Calculations on BaAu2Si2 [I4/mmm] with r2SCAN+SOC yield a formation enthalpy of -0.48 eV/atom. With DFT (PBEsol), we obtain for TlTaF6 [R-3] a static relative permittivity of 6.1. With DFT (PBEsol), we obtain for trigonal TiNb2MoN4 (titanium niobium molybdenum nitride) [P3m1, No. 156] a formation enthalpy of -1.17 eV/atom. With DFT (PBEsol), we obtain for orthorhombic Ta-Nb-Co-Ga compound Ta2NbCo6Ga3 [Immm, No. 71] a net spin moment of 0.49 μ_B/atom.